Simulation summary

When Zr6Ga2Al (space group P-62m) is calculated with PET-OMAD-S (machine-learned potential), the C44 is 47.36 GPa, the ν (Hill average) is 0.349, the longitudinal sound velocity vl (polycrystalline) is 4.673 km s⁻¹, the isotropic aggregate VS is 2.250 km s⁻¹ and the Debye temperature ΘD from the average sound velocity is 276.1 K. When TiSi4C5 (space group R3m) is calculated with PET-OMat-S+D3(BJ) (machine-learned potential), the C44 is 44.05 GPa and the ν (Hill average) is 0.289. We ran PET-OMat-S (machine-learned potential) on TiSiC2 (space group P-4m2) and found that its C44 is 28.74 GPa, its ν (Hill average) is 0.370, its longitudinal sound velocity vl (polycrystalline) is 8.272 km s⁻¹, its isotropic aggregate VS is 3.752 km s⁻¹ and its Debye temperature ΘD from the average sound velocity is 550.6 K. We ran MACE-MPA-0 (machine-learned potential) on HfPd2O6 (space group P-31m) and found that its C44 is 108.7 GPa, its ν (Hill average) is 0.323, its longitudinal sound velocity vl (polycrystalline) is 6.250 km s⁻¹, its isotropic aggregate VS is 3.197 km s⁻¹ and its Debye temperature ΘD from the average sound velocity is 471.5 K. When In2Ga5Sb7 (space group I-4m2) is calculated with PBEsol, the C44 is 33.06 GPa, the ν (Hill average) is 0.270, the empirical Vickers hardness estimate is 3.959 GPa, the longitudinal sound velocity vl (polycrystalline) is 3.850 km s⁻¹, the isotropic aggregate VS is 2.162 km s⁻¹ and the Debye temperature ΘD from the average sound velocity is 229.9 K. We ran MACE-MPA-0 (machine-learned potential) on Ga3BN2P2 (space group P3m1) and found that its C44 is 34.86 GPa, its ν (Hill average) is 0.288, its empirical Vickers hardness estimate is 5.951 GPa, its longitudinal sound velocity vl (polycrystalline) is 5.343 km s⁻¹, its isotropic aggregate VS is 2.916 km s⁻¹ and its Debye temperature ΘD from the average sound velocity is 402.9 K. When Ti3CoRh2 (space group P4/mmm) is calculated with PET-OMat-S (machine-learned potential), the C44 is 56.13 GPa, the ν (Hill average) is 0.360, the longitudinal sound velocity vl (polycrystalline) is 5.595 km s⁻¹, the isotropic aggregate VS is 2.619 km s⁻¹ and the Debye temperature ΘD from the average sound velocity is 361.0 K. We ran PET-OMAD-S (machine-learned potential) on GaBP2 (space group P3m1) and found that its C44 is 59.45 GPa, its ν (Hill average) is 0.243, its empirical Vickers hardness estimate is 10.01 GPa, its longitudinal sound velocity vl (polycrystalline) is 7.156 km s⁻¹, its isotropic aggregate VS is 4.169 km s⁻¹ and its Debye temperature ΘD from the average sound velocity is 552.0 K. When MgGa2HfO6 (space group R3) is calculated with MACE-MPA-0 (machine-learned potential), the C44 is 61.82 GPa, the ν (Hill average) is 0.307, the longitudinal sound velocity vl (polycrystalline) is 6.132 km s⁻¹, the isotropic aggregate VS is 3.237 km s⁻¹ and the Debye temperature ΘD from the average sound velocity is 486.9 K. When V2Ru3 (space group I4/mmm) is calculated with PET-OMat-S (machine-learned potential), the C44 is 78.86 GPa, the ν (Hill average) is 0.327, the longitudinal sound velocity vl (polycrystalline) is 6.011 km s⁻¹, the isotropic aggregate VS is 3.046 km s⁻¹ and the Debye temperature ΘD from the average sound velocity is 423.3 K. When chalcopyrite-type CuPN2 is calculated with PET-OMAD-S (machine-learned potential), the C44 is 113.3 GPa, the ν (Hill average) is 0.306, the longitudinal sound velocity vl (polycrystalline) is 8.033 km s⁻¹, the isotropic aggregate VS is 4.245 km s⁻¹ and the Debye temperature ΘD from the average sound velocity is 668.2 K. We ran PET-MAD-S 1.6 (machine-learned potential) on In2AlNAs2 (space group P3m1) and found that its C44 is 28.47 GPa, its ν (Hill average) is 0.303, its empirical Vickers hardness estimate is 5.181 GPa, its longitudinal sound velocity vl (polycrystalline) is 4.769 km s⁻¹, its isotropic aggregate VS is 2.534 km s⁻¹ and its Debye temperature ΘD from the average sound velocity is 301.9 K. We ran PET-OMat-S (machine-learned potential) on Be2CdZn3Te6 (space group P3m1) and found that its C44 is 16.60 GPa, its ν (Hill average) is 0.298, its longitudinal sound velocity vl (polycrystalline) is 3.651 km s⁻¹, its isotropic aggregate VS is 1.958 km s⁻¹ and its Debye temperature ΘD from the average sound velocity is 213.6 K. When HgCd3SeTe3 (space group P3m1) is calculated with PET-OMat-S (machine-learned potential), the C44 is 11.78 GPa, the ν (Hill average) is 0.329, the longitudinal sound velocity vl (polycrystalline) is 3.006 km s⁻¹, the isotropic aggregate VS is 1.516 km s⁻¹ and the Debye temperature ΘD from the average sound velocity is 155.0 K. We ran PET-OMat-S (machine-learned potential) on CuIn4AlSe8 (space group P-42m) and found that its C44 is 22.37 GPa, its ν (Hill average) is 0.263, its longitudinal sound velocity vl (polycrystalline) is 3.170 km s⁻¹, its isotropic aggregate VS is 1.799 km s⁻¹ and its Debye temperature ΘD from the average sound velocity is 194.9 K. We ran PET-OMAD-S (machine-learned potential) on ZrAuPb (space group P-6m2) and found that its C44 is 36.63 GPa, its frequency of the highest optical mode at Γ in the computed cell is 156.3 cm^-1, its ν (Hill average) is 0.370, its longitudinal sound velocity vl (polycrystalline) is 3.334 km s⁻¹, its isotropic aggregate VS is 1.516 km s⁻¹ and its Debye temperature ΘD from the average sound velocity is 183.6 K.